Computed values

| compound | space group | case | theory | remark | result |
|---|---|---|---|---|---|
| RuO2 | P42/mnm | P migration by the interstitial mechanism, at the highest saddle for diffusion in three dimensions, P next to 5 O | DFT (r2SCAN) | run without spin, though r2SCAN would give the crystal moments | ħω_min of the three P normal modes (frozen host) 48 meV; second-lowest of the three local vibrational mode energies of P (host atoms fixed) 62 meV; ħω_max of the three P modes (fixed host) 76 meV |
| otherwise Cl-covered Ge(001)-2×1 | - | reaction AsH2C(CH3)3(g) → AsHC(CH3)3* + H* (dissociative adsorption) at the two atoms of one dimer (bare Ge and bare Ge), 2.56 nm² cell | rev-vdW-DF2//r²SCAN+rVV10 | not checked against measurements | reactant adsorption energy (negative if bound) -1.67 eV; overall reaction energy, from the separated reactants to the product -1.54 eV |
| amorphous indium-gallium oxide (1:5 In:Ga) | - | Ga atom (bonded to 5 O at 1.86 to 2.02 Å) (the highest in coupling of 3 such), defect-free, quenched sample 7 | r²SCAN with semicore states | such values missed their lab check; a learned potential made the glass | NQCC C_Q for Ga-71 15.0 MHz |
| step MoCl$_{4}$* + Al* → MoCl$_{3}$* + AlCl* on Mo(110) with a preadsorbed Al coverage of 14.3 nm⁻² | - | 1.12 nm² cell | harmonic transition-state theory on RPBE//rev-vdW-DF2 | it may split as it lands; the barrier may be too low, as DFT didn't follow the whole path; may be too fast, as any rise to the separated fragments isn't counted | log₁₀(k$_{1}$/s⁻¹), forward step, per site with θ = 1 for each adsorbed reactant, T = 200 °C 7.8; log₁₀(k$_{1}$/s⁻¹), forward step, per site with θ = 1 for each adsorbed reactant, T = 300 °C 8.8; log₁₀(k$_{1}$/s⁻¹), forward step, per site with θ = 1 for each adsorbed reactant, T = 400 °C 9.4 |
| zinc blende AlN with Be on 16.7% of the cation sites and Zr on 16.7% of the cation sites | - | stress-free, one quasi-random Al32Be8Zr8N48 cell | r²SCAN+rVV10 | - | cell volume per cation 21.48 Å3 |
| step NH$_{3}$* + O* → NH$_{2}$* + OH* on Rh(111) with a preadsorbed O coverage of 9.9 nm⁻² | - | 1.01 nm² cell | harmonic transition-state theory on RPBE//rev-vdW-DF2 | the layer rearranges into a higher form than its reference, and a lower one may exist; the search may have missed a lower arrangement of the layer | log₁₀(k$_{1}$/s⁻¹), forward step, per site with θ = 1 for each adsorbed reactant, T = 200 °C -2.0; log₁₀(k$_{1}$/s⁻¹), forward step, per site with θ = 1 for each adsorbed reactant, T = 300 °C 0.7; log₁₀(k$_{1}$/s⁻¹), forward step, per site with θ = 1 for each adsorbed reactant, T = 400 °C 2.5 |
| amorphous HfO2 between W(110) electrodes with 6.2 more O per nm² | - | O atom (bonded to 1 Al at 1.82 Å, 1 Hf at 2.05 Å and 1 W at 2.12 Å; bonded to the added Al; 1.3 Å outside the electrode's outer plane) at Al on W's site (in the electrode's outer plane) in a stack | r²SCAN ΔSCF | atoms' shifts narrowly missed their lab check; one small model of the interface; the stack has a lower, rebuilt form | O 1s CLS vs. the same atom with the defect absent -0.22 eV |
| bare Ni(111) surface | - | Ti atom (in C6H18N3Ti; bonded to 3 N, and to 2 Ni of the surface) of the adsorbed product of the step Ti(NMe2)4 → Ti(NMe2)3* + NMe2*, coverage 1.20 per nm² | r²SCAN+rVV10 | the product may have lower forms | shortest Ti–N bond length 1.91 Å; longest Ti-N bond distance 2.03 Å; shortest Ti(adsorbate)–Ni(surface) bond length 2.41 Å; length of the longest bond from titanium to surface nickel 3.04 Å; vertical distance above the highest heavy atom of the adsorbate-free surface 2.3 Å |